Q: What does PBE+U give for B₅Gd₃MnSi₂ (Cmcm)?
A: The energy of formation is -0.47 eV per atom.

Q: What does PET-OMat-S+D3(BJ) (machine-learned potential) give for the lanthanum aluminum telluride LaAlTe₃ (I4̄m2)?
A: The energy of formation is -0.82 eV per atom.